- ordered In₀.₂₅Al₀.₇₅N (space group Cm), (010) surface plane, InAl₃N₄-terminated, with InAl₃N₄ beneath, from the bulk band edges: r2SCAN EA 2.80 eV